- orthorhombic Zr$_2$Ti (space group Cmcm, orthorhombic): DFT-r2SCAN E$_f$ 0.05 eV per atom
- monoclinic Sc$_4$CTe$_2$S (space group P2/m, monoclinic): DFT-r2SCAN ⟨V$_{Bader}$⟩(Sc) 11.2 Å^3, ⟨V$_{Bader}$⟩(C) 20.6 Å^3, ⟨V$_{Bader}$⟩(Te) 34.3 Å^3, ⟨V$_{Bader}$⟩(S) 25.5 Å^3